Calculated properties

Within HSE06 on r²SCAN geometries, a Ga atom (bonded to 4 O at 1.78 to 1.93 Å) in amorphous In-Ga oxide (In:Ga = 1:2) (defect-free, quenched sample 4) (remark: such values missed their lab check; a learned potential made the glass) is found to have a ⁷¹Ga QCC (C_Q) of 21.4 MHz.
A Ga atom (bonded to 5 O; 2.32 Å from the defect) at an O vacancy (charge +2; the missing O was bonded to 4 Ga; nearest metals Ga at 2.2 Å, Ga at 2.3 Å, Ga at 3.1 Å, Ga at 3.1 Å and Ga at 3.1 Å) in a-InGaO (In:Ga = 1:5) was studied in HSE06 on r²SCAN geometries (remark: such values missed their lab check; a learned potential made the glass; includes a lasting rearrangement of the glass), where its ⁷¹Ga QCC (C_Q) equals -20.8 MHz.
Within HSE06 on r²SCAN geometries, a Ga atom (neighbours O at 1.86, 1.88 and 1.94 Å; H at 1.56 Å; nearest metal Ga at 3.13 Å; 1.56 Å from the defect) at an O vacancy holding one H (charge -1; as H on metal; the missing O was bonded to 3 Ga; nearest metals Ga at 1.5 Å, Ga at 1.7 Å, Ga at 2.1 Å, Zn at 3.6 Å and Ga at 3.6 Å) in a-GaZnO (Ga:Zn = 2:1) (remark: such values missed their lab check; a learned potential made the glass; metals trap two of the electrons) is found to have a ⁷¹Ga QCC (C_Q) of 29.7 MHz and an asymmetry parameter η of the electric field gradient tensor of 0.87.
A Ga atom (bonded to 3 O and 1 H; to 4 O without the defect; 1.74 Å from the defect) at an O vacancy holding one H (charge +1; as H on metal; the missing O was bonded to 2 Ga and 1 Zn; nearest metals Ga at 2.0 Å, Ga at 2.0 Å, Zn at 2.6 Å, Ga at 3.1 Å and Ga at 3.3 Å) in a-GaZnO (Ga:Zn = 5:1) was studied in HSE06 on r²SCAN geometries (remark: such values missed their lab check; a learned potential made the glass), where its ⁷¹Ga QCC (C_Q) equals 27.4 MHz.